DFT results

With r2SCAN+D3(BJ)-ATM, we obtain for KCaBiI6 (P312) (-0.8% biaxial strain in the (0001) plane) a mean electronic relative permittivity of 3.857, a long-wavelength refractive index (mean over directions) of 1.964 and a birefringence (extraordinary less ordinary index) of -0.135.